Calculated properties

hcp elemental tin (space group P63/mmc, No. 194), (11-20) surface, d_slab = 8.4 Å by vdW-DF2 (remark: doubtful) -> density of states within about 0.2 eV of the Fermi level 0.511 states/eV per atom
SnPtS4 (space group P-3m1, No. 164), neutral sulfur vacancy defect (site 1 of 4), supercell of 36 atoms by r²SCAN+D3(BJ) -> mean outward shift of the defect site's first shell of neighbours 0.015 Å, largest shift of a host atom 0.728 Å
ZrAu2Al (space group Fm-3m, No. 225), (110) surface, d_slab = 9.3 Å by SevenNet-l3i5 (machine-learned potential) -> surface energy 1.01 J/m2
RbBeCl3 (space group C2/m, No. 12), barium-for-rubidium substitution, site fraction 1/6 by SevenNet-0+D3(BJ) (machine-learned potential) -> substitution energy -2.17 eV
Mg2MnI6, neutral iodine vacancy defect in a sheet, supercell of 36 atoms by optPBE-vdW -> work function 3.96 eV
Pt8Ag4Se15S (space group Pm, No. 6) by GGA-PBEsol -> density of states within about 0.4 eV of the Fermi level 0.445 states/eV per atom
scheelite erbium vanadate, (001) surface, d_slab = 11.0 Å by GGA-PBEsol (remark: doubtful: the run may have ended in a false, metastable or unconverged electronic or spin state) -> electron affinity 6.35 eV
Ca5Pd2Ge (space group Fmmm, No. 69), neutral palladium vacancy defect (site 2 of 2), supercell of 32 atoms by r²SCAN+SOC -> density of states within about 0.4 eV of the Fermi level 0.538 states/eV per atom